Computed values

With DFT-PBEsol, we obtain for substitutional Bi on the Ti site in TiSiO$_4$ (titanium orthosilicate) (C2, monoclinic) (site fraction 1/6) a ΔE$_{sub}$ of 7.64 eV.

Calculations on TiMoN$_2$ (P$\bar{3}$m1, trigonal) with DFT-PBE (remark: without LO-TO splitting) yield a highest phonon wavenumber at q = 0 (without LO–TO splitting) of 593 cm-1.

With DFT-PBEsol, we obtain for neutral antisite Pt on the Bi sublattice in La$_3$Pt$_3$Bi$_4$ (I$\bar{4}$3d, cubic) (cell size N$_{atoms}$ = 40) a DOS near E$_F$ (about ±0.4 eV) of 0.746 states/eV per atom.

Calculations on Ni3Sn2Bi2 (C2/m) with DFT-PBEsol yield a volume of 18.9 A^3/atom.